GGA-PBEsol predicts that AgAuCuZn₄ (space group #10) (remark: doubtful: the cells may differ in a second way, such as a distortion that only some of them made, so their differences needn't come from the stated change) has a ΔH_mix relative to Au₂AgZn₄ (R3̄m) and Cu₂AgZn₄ (R3̄m) of 14.36 meV atom⁻¹.